| Formula | Symmetry | Case | Theory | Remark | Result |
|---|---|---|---|---|---|
| amorphous indium gallium zinc oxide with an atomic ratio of In:Ga:Zn = 1:3:6 | - | In atom (neighbours O at 2.06, 2.11, 2.27, 2.30 and 2.54 Å; H at 2.04 Å; nearest metal Ga at 3.21 Å; 1.82 Å from the defect) at an O vacancy holding one H (charge +1; as H on metal; the missing O was bonded to 2 In, 1 Ga and 1 Zn; nearest metals In at 1.8 Å, Zn at 2.2 Å, Ga at 2.2 Å, In at 2.5 Å and Zn at 3.4 Å) | LAK on r²SCAN geometries | such values missed their lab check, which had only other elements; a learned potential made the glass; includes a lasting rearrangement of the glass | ¹¹⁵In quadrupolar coupling constant C_Q -292 MHz; η (EFG) 0.47 |
| wurtzite Al₀.₈₃Sc₀.₁₇N containing 8.33 at.% yttrium relative to total cations | - | zero external stress, random alloy modelled by one Al₃₆Sc₈Y₄N₄₈ SQS, no domain walls | PBEsol | not checked against measurements | piezoelectric coefficient e33 2.29 C/m2; piezoelectric coefficient e31 -0.75 C/m2; piezoelectric coefficient e15 -0.32 C/m2; clamped-film piezoelectric coefficient e31,f -2.02 C/m2 |
| gas-phase reaction [RhCl(PF3)2]2 → 2 RhCl(PF3)2 | - | - | a collision-limit estimate on ωB97M-V//PBE0-D3(BJ) | not checked against measurements | log10 of an upper bound on the high-pressure rate constant in s⁻¹ at 200 °C -5.0; log10 of an upper bound on the high-pressure rate constant in s⁻¹ at 300 °C -0.4; log10 of an upper bound on the high-pressure rate constant in s⁻¹ at 400 °C 2.8 |
| gaseous CuFCl | - | name: chlorofluorocopper | ωB97X-D3(BJ) | - | ZPE correction 0.082 eV |
| extra Tl atom in organosilicate glass (SiCOH), CH₂ bridge fraction 25% | - | charge state +3, ground-state site in each structural model, averaged over models | r²SCAN | this method missed its lab check; the glass is a bond-switching model | nearest-neighbor distance of Tl 2.78 Å |
| α-cristobalite SiO₂(101) surface with 2.4 OSi(CH3)3 and 2.4 OH groups per nm² | - | surface O atom (bonded to 2 Si; 2.7 Å below the surface's top heavy atom; one of 4 alike) | PBEsol ΔSCF on r²SCAN+rVV10 geometries | its lab check passed, but had no case like this; one of several forms of this termination | O 1s binding energy (referenced to the vacuum level, calibrated to one measured line) 536.72 eV; O 1s core-level shift with respect to the substrate line -0.50 eV |
| gas-phase dissociation SiH3(dmp) → SiH3 + dmp | - | dmp: 3-dimethylaminopropyl | PBE0-D3(BJ)//ωB97X-D3(BJ) | not checked against measurements | bond dissociation energy (BDE) at 0 K 3.52 eV |
| gaseous 1,3-cyclohexadiene (chd) | - | C atom (bonded to 2 H and 2 C; one of 2 alike), isolated molecule | RPBE ΔSCF on r²SCAN+rVV10 geometries | - | C 1s binding energy (referenced to the vacuum level, calibrated to one measured line) 290.65 eV; ΔBE(C 1s) vs. gas-phase CH₄ (reference C bonded to 4 H) -0.19 eV |
| amorphous HfO₂ with 6.7 OH/nm² | - | reaction [C4H10O3P]H* + Hf(NEtMe)4 → [C4H10O3P]Hf(NEtMe)3* + HNEtMe (Hf(NEtMe)4 = tetrakis(ethylmethylamido)hafnium) at a full inhibitor layer of butylphosphonic acid (bound by BuPO3H2 + OH* → PC4H10O3* + H2O; 3.3 per nm²), 1.19 nm² supercell | optB88-vdW//r²SCAN+rVV10 | not checked against measurements; one patch of a glass that a learned potential made | reaction energy with the products still adsorbed, referenced to the separated reactants -1.59 eV; reaction energy between isolated reactants and isolated products -0.88 eV |
| hawleyite (cadmium sulfide) | - | Sb_Cd | r²SCAN with HSE06 band edges | - | (2+/1+) defect level above the top of the valence band 0.46 eV; (2+/1+) defect level below the bottom of the conduction band 1.65 eV |
| clean (101) face of anatase-phase TiO₂ | - | etch step CH2F2(g) → CH2F (on 1 O and 1 Ti) + F (on 1 Ti) (CH2F2 breaking its C-F bond), 1.16 nm² surface cell | RPBE//r²SCAN+rVV10 | not checked against measurements | binding energy of the reactant to the surface (negative if bound) 0.05 eV; ΔE_rxn from isolated reactants to product -0.47 eV |
| acid hydrolysis of the Si-O bond in the silicon oxynitride cluster model Si(OSiH₃)₂(NH₂)-OSiH₃ by aqueous H₃O⁺ | - | associative attack at 1 molar etchant, with 3 more water molecules included explicitly | r²SCAN-D4/SMD//B3LYP-D4 | this method missed its lab check | Gibbs energy change ΔG for forming the prereaction complex from the separated reactants at 25 °C 5.2 kJ mol⁻¹; ΔG‡(TS1) vs. separated reactants (Si–O formation, 25 °C) 17.9 kJ mol⁻¹; Gibbs free energy at 25 °C of adduct intermediate Int1 referenced to the infinitely separated reactants 2.1 kJ mol⁻¹; free energy of the hydrogen-transfer transition state TS2 with respect to the isolated reactants at 25 °C 7.1 kJ mol⁻¹; free energy of intermediate 2 (an adduct) with respect to the isolated reactants at 25 °C 2.9 kJ mol⁻¹; Gibbs energy of the third reaction intermediate (adduct) minus the summed Gibbs energies of the individual reactants at 25 °C 13.6 kJ mol⁻¹ |
| gas-phase ligand exchange Ti(N(CH3)2)4 + AlH(CH3)2 → TiH(N(CH3)2)3 + Al(N(CH3)2)(CH3)2 | - | - | ωB97X-D3(BJ) | - | first reactant's reacting Ti–N bond length 1.90 Å; Ti–N Mayer bond order in the first reactant (reacting bond) 0.96; first reactant's Hirshfeld charge on titanium 0.51 e; reacting Al-H bond distance in reactant 2 1.59 Å; Mayer bond order of the reacting Al-H bond in the second reactant 0.94; Al Hirshfeld charge (reactant 2) 0.55 e |
| Cu₃Al | Pmmn, No. 59 | Cl_Cu, the 2b Cu site, with the a axis shorter than b | r²SCAN | not checked against measurements | formation energy relative to the most stable Cl site in the extreme Cu-rich limit, where a native defect has zero formation energy 0.57 eV; formation energy relative to the most stable Cl site in the extreme Al-rich limit, where a native defect has zero formation energy 0.00 eV; E_f − E_f,min for Cl sites at mid-range chemical potentials 0.20 eV |
| WN | Pm-3m | Ti on W's site | PBEsol on r²SCAN geometries | not checked against measurements | solution energy of Ti relative to bulk Ti and bulk W -1.34 eV |
| bare Ru(0001) versus hydroxylated monoclinic ZrO2(-111), with 4.5 bridging OH per nm² | - | initial uptake of tricarbonyl(2,3-dimethylbutadiene)ruthenium with no inhibitor, precursor at 10 Pa | transition-state theory on optB88-vdW//r²SCAN+rVV10 (no better than guessing on published processes) | r2SCAN+rVV10 missed its lab check on sticking probabilities; first steps on ideal surfaces, not a film's selectivity; the limits are for a further step that takes 1 s or no time; this approach missed its lab check on selectivity; uptake on Ru(0001) may be too high | log10 uptake-rate ratio, Ru(0001) over ZrO₂, at 150 °C (lower bound) 8.0; log10 uptake-rate ratio, Ru(0001) over ZrO₂, at 250 °C (lower bound) 7.9; log10 uptake-rate ratio, Ru(0001) over ZrO₂, at 350 °C (lower bound) 7.7; upper limit of the common logarithm of the uptake rate on Ru(0001) divided by that on ZrO₂, 150 °C 11.6; upper limit of the common logarithm of the uptake rate on Ru(0001) divided by that on ZrO₂, 250 °C 10.5; upper limit of the common logarithm of the uptake rate on Ru(0001) divided by that on ZrO₂, 350 °C 9.8 |
| organosilicate glass (SiCOH) with two methyl groups to three Si (modelled as Si27C18O45H54) | - | one Ne atom, at one cell's bottleneck, centred 2.07 Å from the nearest atom of the undisturbed glass, closest contact Ne to H 2.48 Å, at the transition state | r²SCAN+rVV10 | the glass is a bond-switching model | Ne Bader charge -0.02 e; maximum host-atom displacement 0.58 Å; host strain energy 0.04 eV |
| fragmentation of gaseous CF₃CHFCHF₂ into CHF₂CHF and CF₃⁻ upon electron capture | - | parent molecule: 1,1,1,2,3,3-hexafluoropropane | CCSD(T)//ωB97X-D3(BJ) | not checked against measurements | thermodynamic energy threshold E_thr at 0 K 2.32 eV |
| gaseous RuH⁻ | - | triplet, anion of: ruthenium monohydride | PBE0-D3(BJ)//ωB97X-D3(BJ) | the singlet is spin-contaminated, so the true gap is probably about twice this | singlet–triplet electronic energy gap (E_S − E_T) 0.51 eV |
| aniline adsorbed on Si0.5Ge0.5(100)-(2×1), with one H on each dimer atom | - | molecular adsorption, coverage 0.82 nm⁻² | RPA+rSE@PBEsol//r²SCAN+rVV10 | not checked against measurements; one random arrangement of the alloy | E_ads (negative for stable adsorption) -0.41 eV |
| the gas-phase ion-pair formation e⁻ + SiCl3I → SiCl3⁺ + I⁻ + e⁻ | - | - | r²SCAN-D4//ωB97X-D3(BJ) | not checked against measurements | thermodynamic energy threshold E_thr at 0 K 7.93 eV |
| an adlayer of CH3 on Si-terminated NiSi2(111) | - | 1.15 nm² cell | r²SCAN+rVV10//rev-vdW-DF2 | not checked against measurements; the surface itself rearranges | average chemisorption or physisorption energy per adsorbate at 8.7 per nm², negative if bound -2.28 eV; average chemisorption or physisorption energy per adsorbate at 9.5 per nm², negative if bound -2.09 eV |
| Pt₃Ge₂ | Cmcm, No. 63 | r2SCAN-relaxed structure, a < c < b | LAK | - | average Fermi velocity 7.63 ×10⁵ m/s |
| a single Ni adatom on bare NiAl(110) | - | - | r²SCAN+rVV10 | - | minimum adatom–Ni distance at the TS of the lowest-barrier hop 2.20 Å; h_TS of the easiest hop (zero at the clean surface's outermost atom) 1.63 Å; Bader charge at the transition state of the lowest-barrier hop -0.46 e; unsigned Hirshfeld spin moment of the adatom in the transition state for the easiest hop 0.84 μ_B |